Simulation summary

Within rev-vdW-DF2, the band of the antisymmetric Si-C stretch of CH3 bonded to Si (mixed with the rock of CH3 bonded to Si; one mode per cell) at the reacting site after the step O-H* + SiMe3(NMe2) → O-SiMe3* + HNMe2 on alpha-quartz SiO2(10-10) carrying 7.6 vicinal silanols per square nanometre (supercell cross-section 1.3 nm²) (remark: the product may have lower forms) is found to have a mean length of the stretching bonds of 1.865 Å.